Computed values

Compound, Case, Theory, Remark, Result
GaCl3 adsorbate on the clean (111) surface of copper, "coverage 1.14 per nm², reacted: split into GaCl (on Cu) and 2 × Cl (on Cu), 2 Ga-Cl bonds opened", rev-vdW-DF2, -, shortest bond from adsorbate Ga to surface Cu 2.43 angstrom
trimethylgallium adsorbed on clean Cu2O(111), "coverage 0.81 per nm², intact", r2SCAN+rVV10, "partly dissociated, with a bond stretched by over 18%; at best metastable, as a reacted form is lower in r2SCAN+rVV10", shortest bond from adsorbate Ga to surface Cu 2.59 angstrom; shortest bond from adsorbate Ga to surface O 2.04 angstrom; shortest bond from adsorbate C to surface Cu 1.93 angstrom; maximum adsorption-induced Ga–C bond length change 0.408 angstrom